First-principles data

We ran DFT (r2SCAN) on AgSn₂ in #225 and found that its cell volume per atom is 25.5 A^3/atom. We ran DFT (PBEsol) on Cs₂NaInH₆ in #225 (at a pressure of 1.5 GPa) and found that its theoretical band gap Eg is 1.21 eV.